{"formula": "La₇Y₂₄VO₄₈", "sg": "R3̄, No. 148", "xc": "HSE06", "density [g/cm³]": 5.30, "energy above competing phases [meV/atom]": 39}
{"formula": "Ca₂Rh₂As", "sg": "C2/c, No. 15", "xc": "r2SCAN", "density [g/cm³]": 5.90, "energy above competing phases [meV/atom]": 56, "cohesive energy [eV/atom]": 4.39, "states at Fermi level [per eV per atom]": 0.19}
{"formula": "Ba₂N", "sg": "R3̄m, No. 166", "xc": "r2SCAN", "density [g/cm³]": 4.49, "energy above competing phases [meV/atom]": -17, "cohesive energy [eV/atom]": 3.54, "states at Fermi level [per eV per atom]": 0.59}
{"formula": "Hf₃TaAl₂C₂", "sg": "P3m1, No. 156", "xc": "r2SCAN+rVV10", "density [g/cm³]": 10.46, "energy above competing phases [meV/atom]": 42, "cohesive energy [eV/atom]": 7.15, "states at Fermi level [per eV per atom]": 0.31}
{"formula": "Hf₃AlC", "sg": "Cmcm, No. 63", "xc": "r2SCAN", "density [g/cm³]": 11.03, "energy above competing phases [meV/atom]": -10, "cohesive energy [eV/atom]": 6.74, "states at Fermi level [per eV per atom]": 0.48}
{"formula": "InAsS₄", "sg": "I4̄, No. 82", "xc": "r2SCAN", "density [g/cm³]": 3.33, "energy above competing phases [meV/atom]": 76, "cohesive energy [eV/atom]": 3.14}
{"formula": "Ba₂W₂N₅", "sg": "C2/m, No. 12", "xc": "r2SCAN", "density [g/cm³]": 7.80, "energy above competing phases [meV/atom]": -37, "cohesive energy [eV/atom]": 5.80, "states at Fermi level [per eV per atom]": 0.12}
{"formula": "Ca₄GeN₄", "sg": "P2₁/c, No. 14", "xc": "r2SCAN", "density [g/cm³]": 3.47, "energy above competing phases [meV/atom]": -31, "cohesive energy [eV/atom]": 4.48}
{"formula": "Zr₂Sb₂H", "sg": "C2/m, No. 12", "xc": "r2SCAN+rVV10", "density [g/cm³]": 7.40, "energy above competing phases [meV/atom]": 3, "cohesive energy [eV/atom]": 4.77, "states at Fermi level [per eV per atom]": 0.45}
{"formula": "RbW₂O₆", "sg": "R3m, No. 160", "xc": "r2SCAN", "density [g/cm³]": 6.65, "energy above competing phases [meV/atom]": 42, "cohesive energy [eV/atom]": 6.06}
{"formula": "Cs3TlBi2", "sg": "Ibam", "xc": "r2SCAN+rVV10", "density [g/cm³]": 5.76, "energy above competing phases [meV/atom]": 36, "cohesive energy [eV/atom]": 2.08}
{"formula": "wolframite-type MgWO₄", "xc": "r2SCAN+rVV10", "density [g/cm³]": 6.96, "energy above competing phases [meV/atom]": -110, "cohesive energy [eV/atom]": 6.30, "measured": "density 6.89 g/cm³"}
{"formula": "Ba₃Sr₄O₇", "sg": "Immm, No. 71", "xc": "r2SCAN", "density [g/cm³]": 5.46, "energy above competing phases [meV/atom]": 36, "cohesive energy [eV/atom]": 5.22}
{"formula": "delafossite AuAlO₂", "sg": "R3̄m, No. 166", "xc": "r2SCAN", "density [g/cm³]": 9.56, "energy above competing phases [meV/atom]": 12, "cohesive energy [eV/atom]": 5.24}
{"formula": "CaIrZn2", "sg": "Pnma", "xc": "r2SCAN", "density [g/cm³]": 7.96, "energy above competing phases [meV/atom]": 35, "cohesive energy [eV/atom]": 3.46, "states at Fermi level [per eV per atom]": 0.40}
{"formula": "Ba8Sr7RuO2(O2)15", "sg": "P1", "xc": "r2SCAN", "density [g/cm³]": 5.09, "energy above competing phases [meV/atom]": 102, "cohesive energy [eV/atom]": 4.59}
{"formula": "LaP₅", "sg": "P2₁/m, No. 11", "xc": "r2SCAN", "density [g/cm³]": 3.72, "energy above competing phases [meV/atom]": -14, "cohesive energy [eV/atom]": 4.18}
{"formula": "KNb₃S₆", "sg": "P6̄m2, No. 187", "xc": "r2SCAN", "density [g/cm³]": 4.20, "energy above competing phases [meV/atom]": 97, "cohesive energy [eV/atom]": 5.05, "states at Fermi level [per eV per atom]": 0.44}
{"formula": "Hf₂Zr₂N₃", "sg": "C2/m, No. 12", "xc": "r2SCAN", "density [g/cm³]": 10.19, "energy above competing phases [meV/atom]": 31, "cohesive energy [eV/atom]": 7.18, "states at Fermi level [per eV per atom]": 0.35}
{"formula": "Ca(VO)2(PO4)2", "sg": "Fdd2", "xc": "r2SCAN+U", "density [g/cm³]": 3.63, "energy above competing phases [meV/atom]": -18}
{"formula": "Ga8SnSi7O28", "sg": "P1", "xc": "r2SCAN", "density [g/cm³]": 4.44, "energy above competing phases [meV/atom]": 69, "cohesive energy [eV/atom]": 5.59}
{"formula": "CrMnCoSi", "sg": "F4̄3m, No. 216", "xc": "r2SCAN", "density [g/cm³]": 7.21, "energy above competing phases [meV/atom]": 116, "cohesive energy [eV/atom]": 4.26, "states at Fermi level [per eV per atom]": 0.29}
{"formula": "ZnTiNb₂O₈", "sg": "P2, No. 3", "xc": "r2SCAN+rVV10", "density [g/cm³]": 5.40, "energy above competing phases [meV/atom]": 20, "cohesive energy [eV/atom]": 6.40}
{"formula": "TeO₂", "sg": "P2₁2₁2₁, No. 19", "xc": "r2SCAN+rVV10", "density [g/cm³]": 5.83, "energy above competing phases [meV/atom]": -59, "cohesive energy [eV/atom]": 3.85, "measured": "TeO2 (P41212): cohesive energy 3.57 eV per atom (heats of formation); TeO2 (tetragonal 422, P41212): density 5990 kg/m³"}